First-principles data

compound; space group; theory; remark; magnetic moment [μB per atom]
TiTe (titanium monotelluride); P63/mmc; r²SCAN; the magnetic order is undecided; 0.0
CaHf8S24Sn7; Pm; r²SCAN+rVV10; -; 0.0
Al3Be4Ca2Cu3; Cmmm; r²SCAN; -; 0.0
Ga2S2Sc4Si2SrY; Pmmn; GGA-PBEsol; -; 0.0
Se4TaW; P2/m; r²SCAN+D4; -; 0.0
AgNi2AlO6; C2/m; r²SCAN; -; 0.0
Pb2Pt6Si; P-62m; r²SCAN; -; 0.0
BeMoO4 (beryllium molybdate); Pm-3n; r²SCAN; -; 0.0
CuLi3S2; I-42d; HSE; -; 0.0
As4Ga6O15; P63mc; r²SCAN; -; 0.0
Cl6PmTl3; P21/c; r²SCAN+rVV10; 4f moments left out; 0.0
NaPd4Si4Sr; Cmmm; r²SCAN; -; 0.0
Gd3NbO7; Cmcm; r²SCAN; the magnetic order is undecided; 0.0
Ba3Cu(PF6)8; Amm2; HSE06+D3; the magnetic order is undecided; 0.0
Y4GaSe8; F-43m; r²SCAN+rVV10; -; 0.0
NNi3Pt; Pm-3m; GGA-PBEsol; -; 0.0
YZr3ON3; Pm-3m; r²SCAN; -; 0.0
In2SbAs; P-4m2; r²SCAN+rVV10; -; 0.0
ordered RhIn0.8Al0.2; C2/m; r²SCAN+rVV10; -; 0.0
AlSc; I-4m2; GGA-PBEsol; the magnetic order is undecided; 0.0
Pd2Ru5; R-3m; r²SCAN; -; 0.0
Fe2ScSi4Tb; P21/m; r²SCAN; 4f moments left out; 0.0
Zn2AlSbSe2; Imm2; r²SCAN; -; 0.0
AsIrZr; Pnma; r²SCAN; -; 0.0